Relaxed structures from a DFT study of these cases:
- a bilayer of WSSe (Se-W-S from the bottom) on WSSe (S-W-Se from the bottom) in AbA BcB stacking; under a vertical pressure of 2 GPa, sites lettered from the bottom, anions in capitals
- a bilayer of WSSe (Se-W-S from the bottom) on WSSe (S-W-Se from the bottom) midway between AbA BcB and AbA CaC stacking; under a vertical pressure of 2 GPa, sites lettered from the bottom, anions in capitals
- a bilayer of WSSe (Se-W-S from the bottom) on WSSe (S-W-Se from the bottom) in AbA AbA stacking; under a vertical pressure of 2 GPa, sites lettered from the bottom, anions in capitals
- a bilayer of WSSe (Se-W-S from the bottom) on WSSe (S-W-Se from the bottom) sliding from AbA BcB to AbA CaC stacking; under a vertical pressure of 2 GPa, sites lettered from the bottom, anions in capitals
- a bilayer of WSSe (Se-W-S from the bottom) on WSSe (S-W-Se from the bottom) with its upper layer shifted 1/6 of the cell's long diagonal from AbA AbA stacking; under a vertical pressure of 2 GPa, sites lettered from the bottom, anions in capitals
- a bilayer of WSSe (Se-W-S from the bottom) on WSSe (S-W-Se from the bottom) with its upper layer shifted 5/12 of the cell's long diagonal from AbA AbA stacking; under a vertical pressure of 2 GPa, sites lettered from the bottom, anions in capitals

They can include metastable forms, forms that only their symmetry keeps from distorting, and reference structures, such as a clean host or a free molecule. Many lattices were held, and may come from another functional.

A free-standing sheet (2 S, 2 Se and 2 W atoms), relaxed in r2SCAN+rVV10 under a vertical pressure of 2 GPa:
6
Lattice="2.803 -1.6183 0 2.803 1.6183 0 0 0 24" pbc="T T F"
S 0 0 6.964
W 1.869 0 8.49
Se 0 0 10.187
Se 0 0 13.813
W 1.869 0 15.51
S 0 0 17.036

A free-standing sheet (2 S, 2 Se and 2 W atoms), relaxed in r2SCAN+rVV10 with the layers' lateral shift held under a vertical pressure of 2 GPa:
6
Lattice="2.803 -1.6183 0 2.803 1.6183 0 0 0 24" pbc="T T F"
S 0.004 0 7.074
W 1.869 0 8.6
Se 5.601 0 10.297
Se 0.939 0 13.703
W 2.802 0 15.4
S 0.93 0 16.926

A free-standing sheet (2 S, 2 Se and 2 W atoms), relaxed in r2SCAN+rVV10 under a vertical pressure of 2 GPa:
6
Lattice="2.803 -1.6183 0 2.803 1.6183 0 0 0 24" pbc="T T F"
S 0 0 7.223
W 1.869 0 8.749
Se 0 0 10.446
Se 1.869 0 13.555
W 3.737 0 15.25
S 1.869 0 16.777

A free-standing sheet (2 S, 2 Se and 2 W atoms), relaxed in r2SCAN+rVV10 with the layers' lateral shift held under a vertical pressure of 2 GPa:
6
Lattice="2.803 -1.6183 0 2.803 1.6183 0 0 0 24" pbc="T T F"
S 5.604 0 7.197
W 1.869 0 8.723
Se 0.002 0 10.42
Se 2.334 0 13.58
W 4.205 0 15.276
S 2.337 0 16.803

A free-standing sheet (2 S, 2 Se and 2 W atoms), relaxed in r2SCAN+rVV10 with the layers' lateral shift held under a vertical pressure of 2 GPa:
6
Lattice="2.803 -1.6183 0 2.803 1.6183 0 0 0 24" pbc="T T F"
S 0 0 7.176
W 1.869 0 8.703
Se 0 0 10.399
Se 2.803 0 13.601
W 4.672 0 15.297
S 2.803 0 16.824

A free-standing sheet (2 S, 2 Se and 2 W atoms), relaxed in rev-vdW-DF2 under a vertical pressure of 2 GPa:
6
Lattice="2.8004 -1.6168 0 2.8004 1.6168 0 0 0 24" pbc="T T F"
S 0 0 6.959
W 1.867 0 8.498
Se 0 0 10.215
Se 0 0 13.785
W 1.867 0 15.502
S 0 0 17.041

A free-standing sheet (2 S, 2 Se and 2 W atoms), relaxed in rev-vdW-DF2 with the layers' lateral shift held under a vertical pressure of 2 GPa:
6
Lattice="2.8004 -1.6168 0 2.8004 1.6168 0 0 0 24" pbc="T T F"
S 0.004 0 7.071
W 1.868 0 8.61
Se 5.596 0 10.327
Se 0.938 0 13.674
W 2.8 0 15.39
S 0.929 0 16.929

A free-standing sheet (2 S, 2 Se and 2 W atoms), relaxed in rev-vdW-DF2 under a vertical pressure of 2 GPa:
6
Lattice="2.8004 -1.6168 0 2.8004 1.6168 0 0 0 24" pbc="T T F"
S 0 0 7.232
W 1.867 0 8.771
Se 0 0 10.488
Se 1.867 0 13.513
W 3.734 0 15.228
S 1.867 0 16.768

A free-standing sheet (2 S, 2 Se and 2 W atoms), relaxed in rev-vdW-DF2 with the layers' lateral shift held under a vertical pressure of 2 GPa:
6
Lattice="2.8004 -1.6168 0 2.8004 1.6168 0 0 0 24" pbc="T T F"
S 5.599 0 7.203
W 1.867 0 8.742
Se 0.002 0 10.459
Se 2.332 0 13.542
W 4.201 0 15.258
S 2.335 0 16.797

A free-standing sheet (2 S, 2 Se and 2 W atoms), relaxed in rev-vdW-DF2 with the layers' lateral shift held under a vertical pressure of 2 GPa:
6
Lattice="2.8004 -1.6168 0 2.8004 1.6168 0 0 0 24" pbc="T T F"
S 0 0 7.18
W 1.867 0 8.719
Se 0 0 10.435
Se 2.801 0 13.565
W 4.667 0 15.281
S 2.8 0 16.82

A free-standing sheet (2 S, 2 Se and 2 W atoms), relaxed in optB86b-vdW under a vertical pressure of 2 GPa:
6
Lattice="2.7986 -1.6158 0 2.7986 1.6158 0 0 0 24" pbc="T T F"
S 0 0 6.956
W 1.866 0 8.496
Se 0 0 10.213
Se 0 0 13.787
W 1.866 0 15.504
S 0 0 17.044

A free-standing sheet (2 S, 2 Se and 2 W atoms), relaxed in optB86b-vdW with the layers' lateral shift held under a vertical pressure of 2 GPa:
6
Lattice="2.7986 -1.6158 0 2.7986 1.6158 0 0 0 24" pbc="T T F"
S 0.004 0 7.066
W 1.866 0 8.606
Se 5.592 0 10.323
Se 0.938 0 13.677
W 2.798 0 15.394
S 0.929 0 16.934

A free-standing sheet (2 S, 2 Se and 2 W atoms), relaxed in optB86b-vdW under a vertical pressure of 2 GPa:
6
Lattice="2.7986 -1.6158 0 2.7986 1.6158 0 0 0 24" pbc="T T F"
S 0 0 7.226
W 1.866 0 8.765
Se 0 0 10.483
Se 1.866 0 13.518
W 3.731 0 15.234
S 1.866 0 16.774

A free-standing sheet (2 S, 2 Se and 2 W atoms), relaxed in optB86b-vdW with the layers' lateral shift held under a vertical pressure of 2 GPa:
6
Lattice="2.7986 -1.6158 0 2.7986 1.6158 0 0 0 24" pbc="T T F"
S 5.595 0 7.198
W 1.866 0 8.737
Se 0.002 0 10.455
Se 2.33 0 13.546
W 4.198 0 15.262
S 2.334 0 16.802

A free-standing sheet (2 S, 2 Se and 2 W atoms), relaxed in optB86b-vdW with the layers' lateral shift held under a vertical pressure of 2 GPa:
6
Lattice="2.7986 -1.6158 0 2.7986 1.6158 0 0 0 24" pbc="T T F"
S 0 0 7.175
W 1.866 0 8.715
Se 0 0 10.431
Se 2.799 0 13.569
W 4.664 0 15.285
S 2.798 0 16.825

A free-standing sheet (2 S, 2 Se and 2 W atoms), relaxed in LDA under a vertical pressure of 2 GPa:
6
Lattice="2.7634 -1.5954 0 2.7634 1.5954 0 0 0 24" pbc="T T F"
S 0 0 7.001
W 1.842 0 8.526
Se 0 0 10.227
Se 0 0 13.773
W 1.842 0 15.474
S 0 0 16.999

A free-standing sheet (2 S, 2 Se and 2 W atoms), relaxed in LDA with the layers' lateral shift held under a vertical pressure of 2 GPa:
6
Lattice="2.7634 -1.5954 0 2.7634 1.5954 0 0 0 24" pbc="T T F"
S 0.004 0 7.122
W 1.843 0 8.648
Se 5.522 0 10.349
Se 0.925 0 13.651
W 2.763 0 15.352
S 0.917 0 16.878

A free-standing sheet (2 S, 2 Se and 2 W atoms), relaxed in LDA under a vertical pressure of 2 GPa:
6
Lattice="2.7634 -1.5954 0 2.7634 1.5954 0 0 0 24" pbc="T T F"
S 0 0 7.307
W 1.842 0 8.831
Se 0 0 10.535
Se 1.842 0 13.467
W 3.685 0 15.167
S 1.842 0 16.693

A free-standing sheet (2 S, 2 Se and 2 W atoms), relaxed in LDA with the layers' lateral shift held under a vertical pressure of 2 GPa:
6
Lattice="2.7634 -1.5954 0 2.7634 1.5954 0 0 0 24" pbc="T T F"
S 5.524 0 7.273
W 1.842 0 8.798
Se 0.003 0 10.501
Se 2.301 0 13.5
W 4.145 0 15.201
S 2.304 0 16.727

A free-standing sheet (2 S, 2 Se and 2 W atoms), relaxed in LDA with the layers' lateral shift held under a vertical pressure of 2 GPa:
6
Lattice="2.7634 -1.5954 0 2.7634 1.5954 0 0 0 24" pbc="T T F"
S 5.526 0 7.246
W 1.842 0 8.771
Se 0.001 0 10.473
Se 2.764 0 13.527
W 4.606 0 15.229
S 2.763 0 16.754

A free-standing sheet (2 S, 2 Se and 2 W atoms), relaxed in r2SCAN+rVV10 with the layers' lateral shift held under a vertical pressure of 2 GPa:
6
Lattice="2.803 -1.6183 0 2.803 1.6183 0 0 0 24" pbc="T T F"
S 2.803 1.614 7.136
W 1.869 -0.001 8.662
Se 2.803 -1.613 10.359
Se 2.803 0.399 13.641
W 4.672 0.405 15.338
S 2.803 0.409 16.864
